Calculated properties

Q: What does LDA on r2SCAN+rVV10 geometries give for a tetragonal KNbO3(001) thin film (space group P4mm) with rhodium (001) top and bottom electrodes shorted together (17 cation planes thick, ending in NbO2, fcc Rh strained to fit the film, abrupt single-domain model) (remark: the same calculation in r2SCAN+rVV10 missed its lab check; sensitive to the k-mesh; carriers spilled into the film in r2SCAN+rVV10, so barriers and fields reflect a pinned band edge, not the interface; includes any change in the interface's bonding)?
A: The change in the electron barrier on polarization switching (pointing away from the electrode minus toward it) is 0.57 eV.

Q: What does RPBE on r2SCAN+rVV10 geometries give for (0001)-oriented wurtzite AlN between short-circuited (110)-oriented CoSi2 electrodes (single-domain ferroelectric 8 cation planes thick, misfit taken up by straining fluorite-type CoSi2, abrupt interfaces) (remark: the same calculation in r2SCAN+rVV10 missed its lab check; includes any change in the interface's bonding)?
A: The change in the electron barrier on polarization switching (pointing away from the electrode minus toward it) is -1.06 eV.

Task: estimate the spin-polarized r2SCAN+rVV10 on geometries relaxed without spin result for (001)-oriented polar orthorhombic Hf0.5Zr0.5O2 (space group Pca2_1) between short-circuited tantalum-terminated TaN(111) electrodes (d = 8 cation planes, ordered cation sublattice, B1-phase TaN strained to be commensurate with the film, one domain, abrupt junctions, P referred to the cubic fluorite parent phase) (remark: the same calculation in r2SCAN+rVV10 missed its lab check; an electrode reconstructed; includes any change in the interface's bonding).
Answer: change in the electron barrier on polarization switching (pointing away from the electrode minus toward it) -0.62 eV

Q: What does r2SCAN+rVV10 give for t-BaTiO3(001) (space group P4mm) between TiC(001) electrodes in short circuit (16 cation planes thick, ending in TiO2 below and BaO above, rock-salt TiC strained to fit the film, abrupt single-domain model, at the bottom electrode) (remark: this method missed its lab check; the electrode is strained by up to 8.2%; sensitive to the k-mesh; carriers spilled into the film in r2SCAN+rVV10, so barriers and fields reflect a pinned band edge, not the interface; includes any change in the interface's bonding)?
A: The change in the electron barrier on polarization switching (pointing away from the electrode minus toward it) is 0.84 eV, the change in the electron barrier on polarization switching (pointing away from the electrode minus toward it, scaled to a thick film) is 0.92 eV and the effective screening length is 0.118 Å.

Q: What does PBEsol on r2SCAN+rVV10 geometries give for a shorted capacitor of tetragonal (P4mm) BaTiO3 (001) between SrO-ended SrRuO3(001) electrodes (17 cation planes thick, ending in TiO2, cubic perovskite SrRuO3 strained to fit the film, abrupt single-domain model, with Hf in place of all the outermost cations at its top interface, at the bottom electrode) (remark: the same calculation in r2SCAN+rVV10 missed its lab check; a band edge may be pinned at the Fermi level; includes any change in the interface's bonding)?
A: The change in the electron barrier on polarization switching (pointing away from the electrode minus toward it) is 0.72 eV.

Task: estimate the PBEsol on r2SCAN+rVV10 geometries result for an MFM capacitor at V = 0 (film: Pca21 ZrO2 (001), both electrodes: Ta (110)) (8 cation layers in the film, Ta (bcc, Im-3m) strained to the film's in-plane lattice, sharp-interface monodomain model, P defined with respect to cubic fluorite) (remark: the same calculation in r2SCAN+rVV10 missed its lab check; includes any change in the interface's bonding).
Answer: change in the electron barrier on polarization switching (pointing away from the electrode minus toward it) -0.16 eV

Task: estimate the RPBE on r2SCAN+rVV10 geometries result for a tetragonal KNbO3(001) thin film (space group P4mm) with palladium (001) top and bottom electrodes shorted together (17 cation planes thick, ending in KO, fcc Pd strained to fit the film, abrupt single-domain model) (remark: the same calculation in r2SCAN+rVV10 missed its lab check; includes any change in the interface's bonding).
Answer: change in the electron barrier on polarization switching (pointing away from the electrode minus toward it) 0.69 eV

Task: estimate the r2SCAN+rVV10 result for the CoSi2(111)/Pca2_1-Hf0.5Zr0.5O2(111)/CoSi2(111) junction in short circuit with Si termination of both electrodes (6 cation layers thick, ordered alloy, fluorite-type CoSi2 strained to match the film, abrupt interfaces, single domain, polarization referenced to cubic fluorite) (remark: this method missed its lab check; includes any change in the interface's bonding).
Answer: change in the electron barrier on polarization switching (pointing away from the electrode minus toward it) 0.00 eV, change in the electron barrier on polarization switching (pointing away from the electrode minus toward it, scaled to a thick film) 0.00 eV and effective screening length -0.001 Å

Task: estimate the RPBE on r2SCAN+rVV10 geometries result for a short-circuited TaN(111)/Al0.75Y0.25N(0001)/TaN(111) capacitor with a wurtzite film and Ta-terminated electrodes (8 cation layers thick, ordered alloy with minority cations in zigzag chains, rock-salt TaN strained to match the film, abrupt interfaces, single domain) (remark: the same calculation in r2SCAN+rVV10 missed its lab check; the electrode is strained by up to 7.8%; an electrode reconstructed; includes any change in the interface's bonding).
Answer: change in the electron barrier on polarization switching (pointing away from the electrode minus toward it) -0.39 eV

Task: estimate the PBEsol with a finer k-mesh on r2SCAN+rVV10 geometries result for a shorted capacitor of tetragonal (P4mm) PbTiO3 (001) between Pt(001) electrodes (17 cation planes thick, ending in PbO, fcc Pt strained to fit the film, abrupt single-domain model, with La in place of all the outermost cations at its top interface, at the bottom electrode) (remark: the same calculation in r2SCAN+rVV10 missed its lab check; carriers spilled into the film in r2SCAN+rVV10, so barriers and fields reflect a pinned band edge, not the interface; a band edge is near the Fermi level in r2SCAN+rVV10, so carriers may spill into the film; includes any change in the interface's bonding).
Answer: change in the electron barrier on polarization switching (pointing away from the electrode minus toward it) 0.18 eV

Q: What does LDA on r2SCAN+rVV10 geometries give for a short-circuited NiSi2(111)/AlN(0001)/NiSi2(111) capacitor with a wurtzite film and Si-terminated electrodes (single-domain ferroelectric 8 cation planes thick, misfit taken up by straining fluorite-type NiSi2, abrupt interfaces) (remark: the same calculation in r2SCAN+rVV10 missed its lab check; the electrode is strained by up to 5.8%; an electrode reconstructed; includes any change in the interface's bonding)?
A: The change in the electron barrier on polarization switching (pointing away from the electrode minus toward it) is -0.88 eV.

Q: What does r2SCAN+rVV10 give for a shorted capacitor of wurtzite GaN (0001) between N-ended TaN(111) electrodes (8 cation planes thick, rock-salt TaN strained to fit the film, abrupt single-domain model) (remark: this method missed its lab check; an electrode reconstructed; includes any change in the interface's bonding)?
A: The change in the electron barrier on polarization switching (pointing away from the electrode minus toward it) is 0.32 eV, the change in the electron barrier on polarization switching (pointing away from the electrode minus toward it, scaled to a thick film) is 0.33 eV and the effective screening length is 0.011 Å.

Q: What does spin-polarized r2SCAN+rVV10 on geometries relaxed without spin give for a ZrO2(001) thin-film capacitor (polar Pca21 phase, NiO2-terminated LaNiO3(001) electrodes, short-circuited) (8 cation planes thick, cubic perovskite LaNiO3 strained to fit the film, abrupt single-domain model, polarization counted from cubic fluorite) (remark: the same calculation in r2SCAN+rVV10 missed its lab check; the electrode is strained by up to 5.7%; an electrode reconstructed; carriers spilled into the film in r2SCAN+rVV10, so barriers and fields reflect a pinned band edge, not the interface; includes any change in the interface's bonding)?
A: The change in the electron barrier on polarization switching (pointing away from the electrode minus toward it) is 0.32 eV.

Q: What does PBEsol on r2SCAN+rVV10 geometries give for an MFM capacitor at V = 0 (film: Pca21 Hf0.5Zr0.5O2 (111), both electrodes: Ru (0001)) (6 cation planes thick, ordered alloy, hcp Ru strained to fit the film, abrupt single-domain model, polarization counted from cubic fluorite, with 1/4 O removed for each outermost cation at its top interface, at the top electrode) (remark: the same calculation in r2SCAN+rVV10 missed its lab check; includes any change in the interface's bonding)?
A: The change in the electron barrier on polarization switching (pointing away from the electrode minus toward it) is -0.18 eV.

Q: What does LDA on r2SCAN+rVV10 geometries give for the short-circuited Al/o-HfO2/Al heterostructure (polar Pca2_1 phase, all layers (111)-oriented) (MFM stack with abrupt interfaces, single-domain FE of 6 cation layers, FCC aluminum strained to the FE lattice, P counted from nonpolar cubic fluorite) (remark: the same calculation in r2SCAN+rVV10 missed its lab check; includes any change in the interface's bonding)?
A: The change in the electron barrier on polarization switching (pointing away from the electrode minus toward it) is -0.17 eV.

Task: estimate the LDA on r2SCAN+rVV10 geometries result for the short-circuited Rh/o-Hf0.5Zr0.5O2/Rh heterostructure (polar Pca2_1 phase, all layers (111)-oriented) (6 cation layers, ordered cation arrangement, fcc rhodium pseudomorphic to the film, single ferroelectric domain, abrupt junctions, P relative to centrosymmetric cubic fluorite) (remark: the same calculation in r2SCAN+rVV10 missed its lab check; includes any change in the interface's bonding).
Answer: change in the electron barrier on polarization switching (pointing away from the electrode minus toward it) -0.08 eV